First-principles data

Within r2SCAN meta-GGA, Mn3Rh (Cmcm) is found to have an average volume per atom of 14.2 Å^3/atom.
Within GGA-PBE, monoclinic SiB$_{2}$O$_{5}$ (C2) is found to have an average volume per atom of 23.2 Å^3/atom.
orthorhombic Ti$_{2}$VSi$_{4}$Sb$_{2}$ (Cmcm) was studied in GGA-PBE, where its average volume per atom equals 16.3 Å^3/atom.
hexagonal CsAlI$_{4}$ (P6$_{2}$22) was studied in GGA-PBE, where its average volume per atom equals 70.3 Å^3/atom.
Within rev-vdW-DF2, tetragonal RbAuO (I4/mmm) is found to have an average volume per atom of 24.0 Å^3/atom.
La7Pt9Bi2 (Cmmm) was studied in GGA-PBE, where its average volume per atom equals 24.8 Å^3/atom.
Within r2SCAN+rVV10, TiBe2C2 (P-3m1) is found to have an average volume per atom of 8.1 Å^3/atom.
Within GGA-PBE, DyCo2B2 (I4/mmm, no. 139) is found to have an average volume per atom of 11.8 Å^3/atom.
Within r2SCAN meta-GGA, cubic MoZn$_{3}$ (Pm$\bar{3}$m) is found to have an average volume per atom of 14.0 Å^3/atom.
tetragonal LiSrLaH$_{6}$ (I4mm) was studied in r2SCANh, where its average volume per atom equals 11.0 Å^3/atom.
rhombohedral Ta$_{9}$B$_{4}$C$_{7}$ (R$\bar{3}$m) was studied in r2SCAN meta-GGA, where its average volume per atom equals 10.5 Å^3/atom.
hexagonal LaPdSb (P6$_{3}$/mmc) was studied in r2SCAN meta-GGA, where its average volume per atom equals 25.6 Å^3/atom.
Within GGA-PBE, orthorhombic LiB$_{2}$H$_{7}$ (Fdd2) is found to have an average volume per atom of 12.4 Å^3/atom.
tetragonal CsRbAu$_{2}$I$_{6}$ (I$\bar{4}$m2) was studied in HSEsol, where its average volume per atom equals 40.3 Å^3/atom.
hexagonal Zr$_{3}$Os$_{3}$Si$_{2}$B (P$\bar{6}$2m) was studied in r2SCAN meta-GGA, where its average volume per atom equals 15.0 Å^3/atom.
Within r2SCAN meta-GGA, LuRh2Sb (Fm-3m) is found to have an average volume per atom of 17.5 Å^3/atom.